Simulation summary

r²SCAN with HSE06 band edges gives a native Cu interstitial (Cu_i) in tetragonal Cu2MgO4 (I41/a) (in equilibrium with the phases into which the crystal would decompose) (remark: further charges may be stable) a formation energy with Fermi level in mid gap of 2.19 eV.
r²SCAN with HSE06 band edges predicts that an interstitial H atom (H_i) in triclinic Li4O5W (P-1) (in the growth that favours it most) (remark: further charges may be stable) has a formation energy with Fermi level in mid gap of 0.32 eV.
r²SCAN with HSE06 band edges predicts that Li at the Mg position (LiMg) in double perovskite Ba2MgO6W (Fm-3m) (in the growth that favours it most) has a formation energy with Fermi level in mid gap of -0.54 eV.
r²SCAN with HSE06 band edges predicts that a Ga antisite on the Al site (GaAl) in monoclinic AlGa3N4 (Pm) (in the growth that favours it most) has a formation energy with Fermi level in mid gap of 0.06 eV.